Computed values

* wurtzite MgSe: r2SCAN+rVV10 calculated smallest direct gap 3.33 eV [experiment: MgSe (zincblende, F-43m): band gap 4.0 eV]
* Ca₂Mg₂Al₁₅ (space group R3̄m), (0001) slab: r²SCAN surface energy per unit area 0.8 J m-2
* Sc₃As₂Se (space group P3̄m1), (011̄2) slab: r2SCAN+rVV10 surface energy per unit area 0.9 J m-2
* La2Ru2Sn (space group P4/mbm): r²SCAN ΔEf -0.4 eV/atom
* Cs₃AuSn₄ (space group Pmmn): r²SCAN G-modulus 8 GPa, Young's modulus E 19 GPa
* CoIn₄ (space group P4/mmm), non-spin-polarized: r²SCAN ΔEf 0.1 eV/atom
* SrIn₆ (space group P4/nbm): r2SCAN+rVV10 G-modulus 15 GPa, Young's modulus E 41 GPa
* chalcopyrite CdSnP₂ (space group I4̄2d): DD-RSH-CAM with spin-orbit coupling calculated band gap 1.2 eV [experiment: band gap 1.17 eV (chalcopyrite)]